When NiS3 (Pmmm) is calculated with GGA-PBEsol (remark: doubtful), the mean Fermi velocity is 6.403 10⁵ m/s.

We ran DFT-LDA on MnFe3 (P4/mmm) (remark: doubtful) and found that its mean Fermi velocity is 2.312 10⁵ m/s and its energy relative to the C2/m structure is 134.7 meV/atom.

We ran WC on orthorhombic Nb$_2$AsP (Imm2, orthorhombic) (-0.8% (001) biaxial strain) (remark: doubtful) and found that its mean Fermi velocity is 3.233 10⁵ m/s.

We ran AM05 on trigonal TiMoN$_2$ (P$\bar{3}$m1, trigonal) (biaxially strained by +1.5% in the (0001) plane, cell otherwise fixed) and found that its mean Fermi velocity is 3.220 10⁵ m/s.

When cubic EuTe (Fm$\bar{3}$m, cubic) (uniaxially strained by +2% along [111]) is calculated with r²SCAN+D4, the mean Fermi velocity is 1.684 10⁵ m/s and the largest spin moment on one atom is 6.547 μB. In the lab, unstrained EuTe (NaCl type, Fm-3m) shows an ordered moment of 6.94 μB (for Eu, extrapolated to 0 K).

We ran r²SCAN on AuCu I (biaxially strained by +1% in the (001) plane, cell otherwise fixed) (remark: doubtful) and found that its mean Fermi velocity is 9.841 10⁵ m/s and its energy relative to the unstrained cell is 3.184 meV/atom.

When L12 Mg$_3$Sn is calculated with DFT-LDA (remark: doubtful), the mean Fermi velocity is 9.607 10⁵ m/s.

When hexagonal HfTiN$_2$ (P$\bar{6}$m2, hexagonal) (using the HfZrN$_2$ cell parameters) is calculated with PBEsol+SOC (remark: doubtful), the mean Fermi velocity is 3.590 10⁵ m/s.

When L11 PtCu (R-3m) is calculated with GGA-PBEsol, the mean Fermi velocity is 7.506 10⁵ m/s.

We ran LAK on trigonal Mg$_2$Pb (P$\bar{3}$m1, trigonal) (remark: doubtful) and found that its mean Fermi velocity is 10.15 10⁵ m/s.

We ran WC on L11 NiCu (R-3m) (-2.4% uniaxial strain along [1-100]) and found that its mean Fermi velocity is 3.702 10⁵ m/s.

We ran DFT-LDA on AgCrSe2 (R-3m) and found that its mean Fermi velocity is 2.800 10⁵ m/s and its largest spin moment on one atom is 2.964 μB. Measurements on AgCrSe2 (R3m) find an ordered moment of 2.55 μB (for Cr, powder neutron diffraction).